DFT results

1. epitaxial Al0.25Ga0.75N on GaN(0001) with no misfit strain relaxation, Ga atom (bonded to 3 N at 1.88 Å and 1 H at 1.95 Å; bonded to the added H; 4.3 Å into the GaN from the interface at the Ga face (0001) of GaN) at interstitial H (charge +1; 2.4 Å into the GaN from the interface at the Ga face (0001) of GaN) in a stack: r2SCAN ΔSCF on HSE06 geometries (remark: atoms' shifts narrowly missed their lab check; one small model of the interface; the alloy is an ordered stand-in) ΔEB(Ga 2p) relative to the same atom in the defect-free system 1.10 eV